{"formula": "AcFe2Si2", "sg": "I4/mmm", "xc": "r2SCAN", "magnetic moment [μB per atom]": 0.00}
{"formula": "LiNbOsSn", "sg": "F-43m", "xc": "r2SCAN", "modulus of rigidity (G) [GPa]": 81, "Young's modulus [GPa]": 212}
{"formula": "LiLuSe2", "sg": "R-3m", "xc": "r2SCAN", "crystallographic density Dx [g/cm^3]": 6.36, "energy relative to competing phases [meV atom⁻¹]": -60, "cohesive energy of the solid [eV per atom]": 4.65}
{"formula": "CdAu2HfO4", "sg": "P2/m", "xc": "HSE06+D3", "formation energy per atom [eV per atom]": -1.52}